## hexagonal gallium nitride, zinc substituting for gallium next to cadmium substituting for gallium, charge -1, spin 1/2, about C1 symmetry, nucleus: Ga with 4 N at 1.91 to 1.95 Å, 1.91 Å from the atom with the most spin
HSE06 results
C$_Q$(⁶⁹Ga): -7.05 MHz
η$_Q$: 0.63
site spin magnetisation (Voronoi-cell integration): -0.005 electrons
N$_s$↑ − N$_s$↓ in the atom's PAW sphere: -0.005 electrons
p contribution to the site's PAW-sphere spin magnetisation: -0.010 electrons
d-projected spin magnetization within the atom's PAW sphere: 0.008 electrons